DFT results

Ra3Sc4O9 (radium scandium oxide) (R-3m) was studied in DFT (r2SCAN), where its electron effective mass equals 0.80 electron masses.